{"compound": "ordered Sn0.5Ge0.5Te", "space_group": "Cm, monoclinic", "system": "under +2.4% shear between [001] and [010]", "method": "DFT-PBEsol", "average nearest-neighbor distance [Å]": 2.918, "d_min(Sn–first shell) [Å]": 3.035, "maximum first-shell Sn–neighbour separation r_max [Å]": 3.260}
{"compound": "double perovskite Sr2NiTeO6", "space_group": "C2/m", "system": "on the lattice of Sr2ZnTeO6", "method": "DFT-PBEsol", "average nearest-neighbor distance [Å]": 2.066, "mean bond length between the Ni site and its 6 nearest neighbours [Å]": 2.069}
{"compound": "C2 Si1 Ti1", "space_group": "R3m, rhombohedral", "system": "fixed MoSiC2 cell", "method": "DFT-PBE", "average nearest-neighbor distance [Å]": 1.935, "mean bond length between the Ti site and its 4 nearest neighbours [Å]": 2.036}
{"compound": "Ga2 In3 N6 Sc1", "space_group": "C2/m, monoclinic", "system": "uniaxially strained by +3% along [001], zero transverse strain", "method": "DFT-r2SCAN", "average nearest-neighbor distance [Å]": 2.216, "d_min(Ga–first shell) [Å]": 2.179, "maximum first-shell Ga–neighbour separation r_max [Å]": 2.212}
{"compound": "sodium lanthanum titanate", "space_group": "Amm2, orthorhombic", "system": "+2.4% biaxial strain parallel to (010), zero out-of-plane strain", "method": "DFT-PBEsol", "average nearest-neighbor distance [Å]": 2.045, "d_min(Na–first shell) [Å]": 2.556, "maximum first-shell Na–neighbour separation r_max [Å]": 3.034}
{"compound": "titanium orthosilicate", "space_group": "F-43m, cubic", "system": "fixed SnSiO4 cell", "method": "DFT-PBEsol", "average nearest-neighbor distance [Å]": 1.699, "mean bond length between the Ti site and its 4 nearest neighbours [Å]": 1.852}
{"compound": "ordered GaP0.6As0.4", "space_group": "I-4m2, tetragonal", "system": "fixed In5P3As2 cell", "method": "DFT-PBE", "average nearest-neighbor distance [Å]": 2.614, "mean bond length between the Ga site and its 4 nearest neighbours [Å]": 2.620}
{"compound": "ZnSiO3", "space_group": "Imm2", "system": "+2.4% biaxial strain in the (100) plane, other dimensions held", "method": "DFT-PBEsol", "average nearest-neighbor distance [Å]": 1.862, "d_min(O–first shell) [Å]": 1.801, "maximum first-shell O–neighbour separation r_max [Å]": 2.037}
{"compound": "Ge1 Ni6 Si2", "space_group": "P-6, hexagonal", "system": "fixed Pd6Si2Ge cell", "method": "DFT-PBEsol", "average nearest-neighbor distance [Å]": 2.414, "mean first-shell distance at the Ni site [Å]": 2.673}
{"compound": "diphosphorus triselenide", "system": "two-dimensional crystal, uniaxially strained in-plane by +2%, normal to a shortest lattice vector, remaining dimensions unchanged", "method": "DFT-PBEsol", "average nearest-neighbor distance [Å]": 2.291, "z_max − z_min of the atomic positions [Å]": 2.760, "d_min(P–first shell) [Å]": 2.282, "maximum first-shell P–neighbour separation r_max [Å]": 2.327}
{"compound": "ordered Sn0.5Ge0.5", "space_group": "R3m, rhombohedral", "system": "+3% biaxial strain parallel to (0001), zero out-of-plane strain", "method": "DFT-PBEsol", "average nearest-neighbor distance [Å]": 2.650, "d_min(Sn–first shell) [Å]": 2.677, "maximum first-shell Sn–neighbour separation r_max [Å]": 2.861}
{"compound": "B27-titanium monoboride", "system": "under +4.5% shear between [100] and [001]", "method": "DFT-PBE", "average nearest-neighbor distance [Å]": 2.075, "d_min(B–first shell) [Å]": 1.808, "maximum first-shell B–neighbour separation r_max [Å]": 1.813}